Computed values

ZnTa2N4 (No. 227) was studied in G0W0 with the Wannier-Mott model (from r²SCAN), where its energy of the lowest direct exciton by G0W0 and the Bethe-Salpeter equation equals 1.09 eV.